First-principles data

Q: What does r²SCAN give for the (150) surface of Mn2Ga3 (space group Cmmm)?
A: The surface energy is 1.0 J/m2.

Task: estimate the r²SCAN+rVV10 result for In₄CdAs₄S (112̄0) (space group R3m).
Answer: surface energy 0.7 J/m2

Task: estimate the r²SCAN+rVV10 result for the (0001) surface of 1T-ZrSe2 (space group P-3m1).
Answer: surface energy 0.2 J/m2

Q: What does r²SCAN+rVV10 give for the (0001) surface of LiDySe2 (space group R-3m)?
A: The surface energy is 0.4 J/m2.